Calculated properties

When Pd<sub>5</sub>Pt<sub>2</sub>Cu (space group I4/mmm) is calculated with r2SCAN, the resistivity times mean free path along worst axis is 9.92 ×10⁻¹⁶ Ω m².

When Cs3Ca2PaSe6 (space group C2/m) is calculated with r2SCAN+rVV10, the band centre from the valence band top (filled shells, Se 4p) is -1.03 eV.

When Li<sub>4</sub>Fe<sub>2</sub>O<sub>5</sub> (space group Cmmm) is calculated with r2SCAN+U, the nearest neighbours (Li–O) is 1.94 Å and the nearest neighbours (Fe–O) is 1.97 Å.

When hexagonal Gd$_2$RbCsTe$_4$ (space group P$\bar{6}$m2, #187) is calculated with r2SCAN+rVV10, the mean spins with what they induce (Gd) is 7 μB.